Simulation summary

When gaseous PtCl2(CO) (name: carbonyldichloroplatinum) is calculated with ωB97M-V without VV10//ωB97X-D3(BJ), the dipole moment is 0.96 D.

We ran RPBE ΔSCF on r2SCAN+rVV10 geometries on a surface Co atom (bonded to 7 Si, and to O of the adsorbate; 0.5 Å below the adsorbate-free surface's top heavy atom; one of 2 alike) beside intact adsorbed O3 on Si-terminated bare CoSi₂(111) surface (outermost trilayer Si-Co-Si) (adsorbate coverage of 0.91 per nm²) (remark: its lab check passed, but had no case like this; at best metastable, as a reacted form is lower) and found that its core-level Co 2p3/2 binding-energy shift (relative to the substrate's own line) is -0.24 eV.

When the gas-phase dissociative ionization e⁻ + Sn(OH)(dmap) → Sn(OH)⁺ + dmap + 2 e⁻ (dmap: 1-dimethylamino-2-propoxo) is calculated with PBE0-D3(BJ)//ωB97X-D3(BJ) (remark: not checked against measurements), the thermochemical threshold energy at 0 K is 10.69 eV.

We ran rev-vdW-DF2 on Mo_4 cluster on the clean α-Al₂O₃(0001) surface (no reaction with the surface) (remark: the same calculation in r2SCAN+rVV10 missed its lab check; the flat form isn't level) and found that its energy of the heaped or upright form less the flat-lying form is -0.03 eV.

When an O atom (neighbours Zn at 1.95 Å (which has 4 O), Zn at 1.97 Å (4 O), In at 2.03 Å (6 O)) in amorphous indium gallium zinc oxide with an atomic ratio of In:Ga:Zn = 1:3:6 (defect-free, melt-quenched sample 4, broadened by 1 eV, energy scale aligned to the experimental peak of ZnO) is calculated with LAK with a full core hole on r2SCAN geometries (remark: such values missed their lab check; a learned potential made the glass), the onset of the O K-edge absorption (where the cross-section reaches 0.25 Mb) is 530.98 eV, the centroid of the O K-edge absorption (over 528 to 548 eV) is 538.84 eV, the peak energy of the O K-edge absorption (1st of 4 peaks) is 534.1 eV, the peak energy of the O K-edge absorption (2nd of 4 peaks) is 538.6 eV, the peak energy of the O K-edge absorption (3rd of 4 peaks) is 541.0 eV and the peak energy of the O K-edge absorption (4th of 4 peaks) is 547.1 eV.

We ran r2SCAN meta-GGA on the asymmetric 48.2° grain boundary (5 -7 1)/(-1 -1 1) (Σ15) in fcc Rh (remark: a lower structure may exist) and found that its radius of the largest interstitial hole, to the nearest nucleus is 2.10 Å.

We ran rev-vdW-DF2 on r2SCAN+rVV10 geometries on one Ne atom in amorphous Si4O5N2 (at one cell's lowest site, centred 2.79 Å from the nearest atom of the undisturbed glass, closest contact Ne to O 2.82 Å) (remark: not checked against measurements; a learned potential made the glass) and found that its solution energy (from the free gas, negative if bound) is -0.05 eV.

We ran LAK on r2SCAN geometries on a Ga atom (bonded to 4 O; 3.07 Å from the defect) at interstitial H (charge -1; as H on metal; nearest metals Ga at 1.7 Å, Zn at 1.7 Å, Zn at 2.8 Å, Ga at 3.1 Å and Zn at 3.2 Å) in amorphous InGaZnO4 (remark: such values missed their lab check; a learned potential made the glass; usually not the lowest form at this charge) and found that its quadrupole coupling C_Q of ⁷¹Ga is 18.4 MHz.

We ran RPBE//r2SCAN+rVV10 on the etch step SF6(g) → F (on 1 Ti) + SF5 (on 1 O) (SF6 breaking its S-F bond) on bare anatase TiO2(101) (1.16 nm² cell) (remark: not checked against measurements) and found that its activation barrier (from the adsorbed state) is 2.47 eV, its transition-state energy (relative to the separated reactants) is 2.70 eV, its reverse barrier is 2.81 eV and its overall barrier (largest rise from any state to a later one) is 2.70 eV.

When the decomposition of chemisorbed or physisorbed CH₃CH to surface-bound CH₂CH and H on Al/Rh-terminated RhAl(110) is calculated with RPBE//rev-vdW-DF2, the activation barrier from the adsorbed reactant is 0.61 eV.

We ran PBEsol (partly with r2SCAN force constants) + T-matrix and Boltzmann transport on K on In's site in bixbyite In2O3 (space group Ia-3) (S6-symmetric In site, charge -2, no free-carrier scattering) (remark: the same calculation in r2SCAN missed its lab check on dopants that give free carriers; the defect's scattering is probably a little low; rough, as an atom is too loosely held to be harmonic) and found that its threshold defect concentration (lowering the lattice thermal conductivity at 300 K by 10%) is 7.9e+19 cm⁻³.

When interstitial H in Ti2AlN (space group P63/mmc) (another low site, H next to 3 Al and 2 Ti, 1.72 Å from the nearest ideal Al site) is calculated with r2SCAN+rVV10 on rescaled r2SCAN geometries (remark: not checked against measurements), the relative energy (above r2SCAN's most stable site, which has H next to 1 Al and 3 Ti; without zero-point energy) is 0.14 eV.

When wurtzite Ga0.75Sc0.25N with Lu on 16.7% of the cation sites (stress-free, one quasi-random Ga28Sc12Lu8N48 cell) is calculated with DFT-LDA (remark: the same calculation in r2SCAN+rVV10 missed its lab check), the optical permittivity perpendicular to c is 6.31 and the optical permittivity along c is 6.52.

When the reaction 2 TiSi2(s) + TiF4(g) → 3 TiSi(s) + SiF4(g) is calculated with RPBE//rev-vdW-DF2 (remark: this method missed its lab check, putting depositions too far uphill), the electronic reaction energy is -0.28 eV, the reaction free energy with each gas at 1 bar (200 °C) is -0.07 eV, the reaction free energy with each gas at 1 bar (300 °C) is -0.03 eV and the reaction free energy with each gas at 1 bar (400 °C) is 0.01 eV.

When an O atom (in a molecule with no bond to the surface; bonded to H and C; accepting 2 H bonds from O, donating an H bond to O) of intact adsorbed iPrOH on low-cristobalite SiO₂ (101) facet terminated by single silanols at 4.9/nm² (adsorbate coverage of 0.61 per nm²) is calculated with PBEsol ΔSCF on r2SCAN+rVV10 geometries (remark: not checked against measurements), the core-level O 1s binding-energy shift (relative to O bonded to H and C in gaseous iPrOH) is 0.12 eV.

We ran optB88-vdW//rev-vdW-DF2 on the reaction ScCp3* + H* → ScCp2* + CpH* on Al/Sc-terminated Al3Sc(111) (remark: this method puts whole depositions too far uphill) and found that its reaction energy (each species adsorbed separately) is 0.10 eV.